Computed values

compound & symmetry & theory & bulk modulus [GPa] \\
\hline
Cu$_{4}$PbCsBr$_{7}$ & F$\bar{4}$3m & r²SCAN+rVV10 & 37 \\